With MACE-MPA-0 (machine-learned potential), we obtain for Pb₃S₂Se (space group No. 164) a C44 of 34.50 GPa, a Voigt-Reuss-Hill Poisson ratio ν_VRH of 0.286, a vL (polycrystal) of 3.246 km s⁻¹, an isotropic aggregate VS of 1.778 km s⁻¹ and a Debye temperature from elastic constants of 193.8 K.
With LDA, we obtain for Au3In4Sn2 (space group P-3m1) (P-3m1 order with 33% unlike pairs) (remark: doubtful: it includes the strain energy of another functional's geometry) an E_form of -0.2 eV/atom.
Calculations on AuBiCl₄ (gold bismuth chloride) (space group No. 65) (at 3 GPa) with HSE06@PBE yield a calculated energy gap of 2.0 eV.
Calculations on HgMg3S2Se2 (space group P3m1) with SevenNet-0 (machine-learned potential) (remark: without LO-TO splitting) yield an ω_max(Γ) of 330 cm⁻¹.
Calculations on TaWRh3Co3 (space group P-4m2) with PBE yield an E_form of -0.3 eV/atom.
With HSE06@PBE, we obtain for GaAlAs2 (space group P3m1) (-0.75% biaxial strain in the (0001) plane) a calculated energy gap of 1.6 eV.
With PBEsol, we obtain for N₂OTi₂ (space group No. 36) a cell volume per atom of 16 Å³ per atom.
With PBEsol, we obtain for L12 Co₃Ta (+0.75% biaxial strain in the (110) plane) a density of 12.63 g/cm^3, a mean nearest-neighbor separation of 2.532 angstrom, a distance from tantalum to the closest atom in its first coordination shell of 2.532 angstrom, a longest center-to-vertex distance in the Ta coordination polyhedron of 2.562 angstrom and an ε⊥ (normal to the (110) plane) of -0.461 %. Experiment gives unstrained Co3Ta (α, Cu3Au type, Pm-3m) a density of 12.25 g/cm³ (X-ray density, metastable phase, X-ray diffraction).
With PBE0@PBE, we obtain for SiGe (space group Pmm2) (+2.4% biaxial strain in the (001) plane) a calculated minimum direct band gap of 1.417 eV.
Calculations on ordered Zr₀.₁₂₅Ti₀.₈₇₅N (space group No. 10) with MACE-MPA-0 (machine-learned potential) yield a cell volume per atom of 10 Å³ per atom.
With PBEsol, we obtain for GaVO4 (space group P-421m) a cell volume per atom of 10 Å³ per atom.
Calculations on thortveitite-type As₂Mg₂O₇ (space group No. 12) (+2% biaxial strain in the (001) plane) with GW (G₀W₀@PBE) yield a calculated minimum direct band gap of 5.498 eV.